DFT results

Compound  Space group  Case  Method  Remark  Result
L12 ScAl₃  -  dilute Ag dopant  r²SCAN  it replaces Al  ΔH_sol at saturation -0.15 eV; ΔV on adding the solute 2.3 Å³ per solute atom
In6IrO12  R-3  In migration by the vacancy mechanism, charge: 3, path: the easiest that leads in all three directions  r2SCAN on a learned potential's paths  -  migration barrier E_m for 3D percolation 1.85 eV
HfZrO4  Pc  Sb migration by the interstitial mechanism, ordered ferroelectric, charge +5  HSE06  The r2SCAN search in the smaller supercell gave a path whose top lies 0.3 eV above this path's highest saddle in that same cell; In r2SCAN the search met a form with two or more host atoms on other elements' sites, 2.4 eV under the path's top  2D migration barrier in the (0 1 0) plane 2.84 eV
BN  F-43m  S on N's site next to a vacancy of N  r²SCAN  S_N–v_N(0) can rearrange into a lower defect; S_N–v_N can rearrange into a lower defect  (+/0) donor level above the valence band 3.08 eV
GaAlP₂  R3m  phosphorus self-interstitial  r2SCAN with HSE06 band edges  -  (2+/+) double donor level above the valence band 0.07 eV; (2+/+) double donor level below the conduction band 2.19 eV; (+/0) donor level above the valence band 0.80 eV; (+/0) donor level below the conduction band 1.47 eV; (0/-) acceptor level above the valence band 1.12 eV; (0/-) acceptor level below the conduction band 1.14 eV
wolframite-type MgWO₄  -  vacancy on the oxygen sublattice, at (0.28, 0.39, 0.06), Wyckoff 4g, synthesis conditions most conducive to this defect  r2SCAN with HSE06 band edges  further charges may be stable  formation energy with the Fermi level at midgap 0.35 eV
BaSr3Ti4O12  I4mm  -  r²SCAN  -  distance to the convex hull 5 meV/atom; cohesive energy E_c 6.45 eV/atom; density ρ 5.34 g/cm3
Al₈SbAs₇  F4̄3m  (110)-oriented surface, Al₄As₄-terminated, with Al₄SbAs₃ beneath, from the bulk band edges  r²SCAN  -  E_vac − E_VBM 5.3 eV